DFT results

crystal	functional	remark	reaction energy with each species adsorbed separately [eV]
the reaction SiH* → H* + Si* on Ni/Si-terminated NiSi(111)	rev-vdW-DF2	not checked against measurements	-0.28